Formula, Space group, System, observed, Method, Remark, Result
Ti5Al11, P4mm, "Pb substituting for Al (site 7 of 7), 1 in 22", -, OFR2, -, DOS within ~0.4 eV of E_F 0.465 states/eV per atom
Ta2NbWC2 (tantalum niobium tungsten carbide), P3m1, "(11-20) slab, film thickness 6.2 Å", -, hybrid DFT (HSE06), -, theoretical VBM–CBM gap 0.00 eV
LuWO4Cl, P-1, "neutral W vacancy, periodic cell with 28 atoms", -, DFT (r2SCAN), doubtful, theoretical max. energy gap near E_F 1.544 eV
intermetallic Co8Ni3, C2/m, -, -, DFT (PBEsol), -, DOS within ~0.4 eV of E_F 1.077 states/eV per atom; spin polarization near E_F -62.87 %; largest single-site spin moment (m_max) 1.696 Bohr magnetons
InAl4P5 (indium aluminum phosphide), I-4, "substitutional O on the P site (next to 4 Al), 1 out of 15", -, DFT (r2SCAN), -, a-axis length 8.673 Å; lattice parameter c 5.493 Å; mean dopant-site bond length (CN = 4) 2.081 Å; relative change in volume per atom -3.697 %
Bi2O2ClBr, P4mm, -, -, r2SCAN+rVV10, -, CBM effective mass 0.37 m_e
intermetallic FeCo2Ni2, R-3m, -, -, SevenNet-l3i5 (machine-learned potential), -, lowest optical-branch frequency at the BZ center (negative for an imaginary mode) 79.40 1/cm
(110) cubic BaF2 surface, -, film thickness 8.7 Å, "bulk BaF2 (fluorite, Fm-3m): smallest direct gap = 11.0 eV (single crystal, Γ15-Γ1 interband transition, above exciton peak, reflection spectra)", LDA (VWN), -, theoretical smallest valence-to-conduction band gap at the same k-point 5.831 eV
Cs2AgBiCl6 (cesium silver bismuth chloride), I4/m, -, -, hybrid DFT (HSE06), doubtful, orientationally averaged effective hole mass (harmonic average) 0.403 m_e
KCd2Zn2As3, R-3m, "(11-20) surface, 6.3 Å film", -, SG4, -, CBM depth below vacuum 3.64 eV
intermetallic TiAgCu4, F-43m, "neutral Ti vacancy, pure-element reservoirs, 24-atom supercell", -, DFT (r2SCAN), -, ΔE_f 2.01 eV
ThBrCl, P2_1/m, "two-dimensional (2D) nanosheet, 2L", -, r2SCAN+D3(BJ), -, energy of cleavage 0.26 J/m²
Ir2MnTe6 (iridium manganese telluride), C2/m, "(010) slab, film thickness 5.9 Å", -, hybrid DFT (HSE06), -, workfunction 4.97 eV
intermetallic Sr2CuZn7, C222, "substitutional Ni on the Zn site (site 4 of 5), 1 out of 21", -, BEEF-vdW, doubtful: it includes the strain energy of another functional's geometry, substitution energy 0.10 eV
SrAuAs (strontium gold arsenide), P-6m2, "(11-20) slab, film thickness 8.9 Å", -, DFT (PBEsol), -, ionization potential 3.71 eV
CoTe (cobalt telluride), P4/nmm, "two-dimensional (2D) nanosheet, 2L", -, rVV10, -, DOS within ~0.2 eV of E_F 1.093 states/eV per atom
Au3Ag2In, Pmmn, "neutral Au-on-Ag antisite, 24-atom cell", -, DFT (r2SCAN), -, average nearest-neighbor outward relaxation at the defect site 0.005 Å; maximum change in position of a host atom 0.045 Å
GeSi7, P-4m2, "substitutional Bi on the Ge site, 1 out of 4", -, hybrid DFT (HSE06), doubtful: it includes the strain energy of another functional's geometry, substitution energy 1.79 eV
Mn2Rh3Sb (manganese rhodium antimonide), P-3m1, "(10-10) slab, film thickness 11.3 Å", -, DFT (r2SCAN), -, net magnetic moment μ 1.54 μ_B/atom
Ba3SrO4 (barium strontium oxide), Amm2, -, -, DFT (r2SCAN), doubtful: the cell and its end members may not have kept one structure, energy relative to the composition-weighted average of BaO and SrO in their P42/mnm forms 7.492 meV per atom
Pb5SnSSe5, P1, "substitutional Bi on the Pb site (site 4 of 5), 1 out of 15", -, DFT (r2SCAN), doubtful, substitution energy 1.06 eV
WMo3SSe7, P3m1, "substitutional Bi on the Mo site (site 1 of 3), 1 out of 12", -, hybrid DFT (HSE06), "doubtful: the moment doesn't fit the electron count, so bands are partly filled on this k-mesh", net μ_spin per cell 1.5 Bohr magnetons; largest single-site spin moment (m_max) 0.329 Bohr magnetons
Ru2CoNi, R-3m, -, -, MACE-MPA-0 (machine-learned potential), -, formation energy from the elements 0.19 eV atom⁻¹
Ga2AlSb3, P63mc, "(10-10) surface, 7.5 Å film", -, DFT (r2SCAN), -, theoretical VBM–CBM gap 0.88 eV
Pb8S2Te5Se, P2/m, -, -, hybrid DFT (HSE06), -, average distance from Se to its 6 nearest neighbors 3.121 Å; average distance from Te to its 6 nearest neighbors 3.232 Å
Al3As2Sb, Pmn2_1, -, -, hybrid DFT (HSE06), -, theoretical smallest valence-to-conduction band gap at the same k-point 1.291 eV
intermetallic TaCoRu, Imma, -, -, PET-OMat-S (machine-learned potential), doubtful: the cell and its end members may not have kept one structure, energy relative to the composition-weighted average of TaCo2 and TaRu2 in their Fd-3m forms -13.08 meV per atom
Be2Zn3SSe4, I-4m2, "neutral Se interstitial, 50-atom cell, from the pure elements", -, SevenNet-0 (machine-learned potential), -, ΔE_f 2.01 eV
intermetallic MgCd2Sc6In3, C2/m, -, -, DFT (PBEsol), -, V/N 21.5 Å³/atom
Sc12TiCu13O26 (scandium titanium copper oxide), R-3, -, -, DFT (r2SCAN), -, largest single-site spin moment (m_max) 0.701 Bohr magnetons
In3P2Sb, Cm, "substitutional Pb on the In site (site 6 of 6), 1 out of 18", -, DFT (PBEsol), doubtful, substitution energy 1.03 eV
intermetallic Hf5VRu4, P4/mmm, -, -, DFT (r2SCAN), not the ground state; doubtful, V/N 17.0 Å³/atom